Computed values

We ran LDA (VWN) on AgIBr₂ (C2/m) (remark: doubtful: the gap is so narrow that the bands may be inverted) and found that its orientationally averaged effective hole mass (harmonic average) is 1.227 m_e. When Hg2Zn8S2Te5Se3 (C2) is calculated with optPBE-vdW, the orientationally averaged effective hole mass (harmonic average) is 0.129 m_e, the optical transition energy (median) is 3.708 eV and the energy of mixing ΔE_mix (reference states: HgZn₄SSe₄ and HgZn₄STe₄, both in space group I-4m2) is 10.36 meV atom⁻¹. When AsSeCl (P2₁/m) is calculated with rev-vdW-DF2, the orientationally averaged effective hole mass (harmonic average) is 1.443 m_e, the VRH shear modulus G is 13.44 GPa, the modulus of elasticity (Hill average) is 34.24 GPa and the ν_VRH is 0.274. When Sn₃ZnO₄ (Amm2) is calculated with optB86b-vdW+U, the orientationally averaged effective hole mass (harmonic average) is 0.827 m_e.